Simulation summary

Q: What does DFT-HSE06 give for a free-standing 2D crystal of V2MoO8 (remark: doubtful)?
A: The electron affinity is 7.0 eV.

Q: What does DFT (LDA) give for a free-standing 2D crystal of 1T-PtSSe (3L) (remark: doubtful)?
A: The N(E) within ~0.2 eV of EF is 0.170 states/eV per atom.

Task: estimate the DFT-r2SCAN result for the (110) surface of TaCo2Al (P4/mmm) (7.9 Å film).
Answer: electron work function 4.6 eV

Task: estimate the GW (G0W0@PBE) result for Li3AlGa2O6 (No. 12).
Answer: calculated electronic band gap 3.9 eV

Q: What does rev-vdW-DF2 give for a free-standing 2D crystal of WMoS2Te2 (No. 8) (2L)?
A: The electron effective mass is 0.51 m0.

Task: estimate the SevenNet-0+D3(BJ) (machine-learned potential) result for KRbSn2O3 (No. 166).
Answer: formation energy per atom -1.5 eV/atom

Q: What does DFT-PBE give for Mn2Al5(100) (No. 127) (d_slab = 4.4 Å)?
A: The calculated electronic band gap is 0.0 eV.

Task: estimate the DFT-PBE result for Vac(Al)× in InAlSe3 (No. 161) (simulation box of 30 atoms).
Answer: avg. 1NN radial relaxation around the defect (+ outward, − inward) 0.052 Å and displacement d_max of the most displaced host atom 0.234 Å